Computed values

1. InGaZnO4 (space group P2/m, monoclinic), oxygen–zinc divacancy (V_{O}–V_{Zn}), Ga and Zn ordered in rows, charge 0, on the O site with 2 Ga at 1.88 to 2.15 Å and 2 Zn at 1.97 Å, atom: O with 2 Ga at 1.83 Å and 1 Zn at 2.14 Å, 2.1 Å from the defect: r2SCAN ground-state Bader charge of O -1.27 e, O Bader charge variation ΔQ with respect to the perfect lattice 0.03 e
2. (0001) surface of β-Si3N4 bearing 6.0 NH2 and 6.0 NH per square nanometer, band of the antisymmetric N-H stretch of hydrogen-bonded NH2 bonded to Si (the lower in wavenumber of 2 such; 3 modes per cell) at the reacting site after the step N-MoF5* + NH3 → N-MoF4(NH2)* + HF (earlier: MoF6 binds at N-H and loses F as HF; one surface proton had also moved), 1.5 nm² supercell: r²SCAN+rVV10 (remark: such values missed their lab check in r2SCAN+rVV10; the product may have lower forms; rough for a hydrogen-bonded group) Morse estimate of the anharmonic vibrational wave number 3409 cm^-1
3. Ru substituting for Sc at the Σ5 (310)[001] symmetric tilt grain boundary in L12 Al3Sc, solute coverage 0.95 atoms/nm²: r2SCAN minimum Ru-Al internuclear distance 2.41 Å, minimum Ru-Sc internuclear distance 2.62 Å, change in grain boundary normal expansion with respect to the clean boundary -0.03 Å
4. TiN (space group Fm-3m, cubic), freestanding (111) thin film (t = 0.37 nm), 3 atomic layers, Ti-terminated on both sides, T = 300 K, transport along [10-1]: r2SCAN (remark: not checked against measurements; magnetic here, unlike the bulk, perhaps spuriously) width-normalized ballistic conductance at ΔEF = -0.2 eV 3.11 G₀/nm, width-normalized ballistic conductance at ΔEF = -0.1 eV 5.06 G₀/nm, width-normalized ballistic conductance at ΔEF = +0.1 eV 4.88 G₀/nm, width-normalized ballistic conductance at ΔEF = +0.2 eV 5.57 G₀/nm
5. CH3CH2CH2* → CH3CHCH2* + H* on the Si-terminated NiSi2(111) surface: harmonic transition-state theory on rev-vdW-DF2 (remark: this method missed its lab check on barriers) log10(kf/s⁻¹) at 200 °C -2.0, log10(kf/s⁻¹) at 300 °C 0.5, log10(kf/s⁻¹) at 400 °C 2.4, common logarithm of the rate constant of the back reaction in s⁻¹ per site, at 300 °C and unit coverages 5.2
6. Si(100)-(2×1):F with F–Si–Si–F dimers, Si atom (in Cl2HSi; bonded to H and 2 Cl, and to F of the surface) of reacted SiHCl3 (split into Cl2FHSi (with F from the slab, with no bond to the surface) and Cl (on Si)), adsorbed at a surface density of 0.85 × 10¹⁴ per cm²: PBEsol ΔSCF on r²SCAN+rVV10 geometries (remark: not checked against measurements; other products may be lower) Si 2p3/2 CLS (ref. Si bonded to H and 3 Cl in SiHCl3 gas) -0.60 eV
7. aqueous oxidation of the Si-As bond of Si(OH)3-AsH2 (a cluster model of arsenic-doped silicon) by peracetic acid, stepwise oxidation mechanism, 3 additional explicit waters, etchant concentration 1 mol/L: ωB97M-V/C-PCM//B3LYP-D4 (remark: this method missed its lab check; the change with temperature is unreliable; B3LYP-D4 and ωB97M-V disagree, so the saddle may be misplaced) log10 of the per-bond transition state theory rate in s⁻¹ at 80 °C in 1 M etchant -2.0
8. 1T-HfS2, Sn substitutional on S (Sn_{S}): DD-RSH-CAM (0/+2) transition level above the valence band 1.56 eV, (0/+2) transition level below the conduction band 0.48 eV
9. reaction Al(N(CH3)2)3* → Al(N(CH3)2)2* + N(CH3)2* on Al/Rh-terminated RhAl(110) precovered with 12.4 F per nm², 1.77 nm² surface supercell: optB88-vdW//rev-vdW-DF2 (remark: the same calculation in rev-vdW-DF2 missed its lab check on clean surfaces' barriers; the layer has a lower arrangement that the search missed; the surface itself rearranges; the layer rearranges into a lower form than its reference; may include a further rebuilding of the surface) transition-state energy relative to the gas-phase reactant -3.00 eV
10. Al_In with added H near the a-Al2O3/a-In3GaZn2O8 interface, d_int = 2.3 Å (in a-In3GaZn2O8, from interface #1): HISS (remark: one site in one model; shallow levels aren't counted) charge state stable throughout the band gap of amorphous In3GaZn2O8 1 e
11. gas-phase dissociative ionization e⁻ + AsHMe → AsH⁺ + CH3 + 2 e⁻: CCSD(T)//ωB97X-D3(BJ) (remark: not checked against measurements) minimum energy thermochemically required for the reaction at 0 K 11.98 eV
12. amorphous oxide of Ga and Zn in the atomic ratio 5:1, O atom (bonded to 3 Ga; 3.10 Å from the defect) at an O vacancy holding one H (charge -1; as H on metal; the missing O was bonded to 3 Ga; nearest metals Ga at 1.5 Å, Ga at 1.7 Å, Ga at 2.1 Å, Ga at 3.2 Å and Ga at 3.4 Å): r2SCAN (remark: such values missed their lab check; a learned potential made the glass; metals trap two of the electrons, and in HSE06 such forms are almost never as stable as charge +1) nuclear quadrupole coupling constant C_Q of ¹⁷O 5.95 MHz, η (EFG) 0.71
13. bare HfO2(001) (monoclinic, rearranged, 8.5 HF adsorbed per nm²), reaction HF(g) → HF(surface, split or whole), surface unit cell of 1.05 nm²: RPBE//r²SCAN+rVV10 (remark: not checked against measurements; a rebuilt layer, which a real surface needn't reach) avg. reaction energy, zero to current coverage -1.18 eV, mean reaction energy between 5.7 nm⁻² and this coverage -0.72 eV
14. Cl substituting for Cu at the (101)[010] symmetric tilt grain boundary in θ-CuAl2, 1.08 solute atoms per nm²: PBEsol + Landauer transport (remark: the same calculation in r2SCAN missed its lab check on pure metals' clean boundaries; a lower structure of the clean boundary exists) segregation-induced change in GB specific resistance 0.159 fΩ m², resistance-area product 0.797 fΩ m², mean reflection coefficient for electrons 44.6 %, areal Landauer conductance 0.5599 ×10¹⁵ S/m²
15. V_O in a-In-Ga-Zn-O (In:Ga:Zn = 2:1:2), 161-atom cell, configuration 2: r2SCAN (remark: a learned potential made the glass; not checked against measurements) Em (long-range, from the deepest site), q = +2 1.32 eV
16. S substituting for Si at the coincidence interface of Si-terminated NiSi2(111) with Ti-terminated TiN(111), one solute atom per 0.88 nm², matched at 7:12 surface cells, rotated by 10.9°, TiN strained by -2.8% and -2.8%: r2SCAN (remark: this method missed its lab check; an idealized interface, with no sites tried inside the TiN; the conductor would break within itself first) Δ(2γ_int) per solute atom in the Rice-Wang model, solute on the NiSi2 fracture surface (negative = embrittling) -0.10 eV, change in work of separation per unit area, solute on the NiSi2 fracture surface -0.02 J m-2